Simulation summary

- MoW2S5Se, nanosheet, +0.5% uniaxial strain along the shortest lattice vector: HSE06@PBE (remark: doubtful) conduction band minimum below the vacuum level 3.69 eV
- Pb2SSe, sheet: GGA-PBE (remark: doubtful) conduction band minimum below the vacuum level 3.17 eV
- BiSbTe3, sheet, +1.5% biaxial strain in its plane: HSE06@PBE conduction band minimum below the vacuum level 4.33 eV
- Bi5SbSeTe8, nanosheet: r²SCAN conduction band minimum below the vacuum level 4.48 eV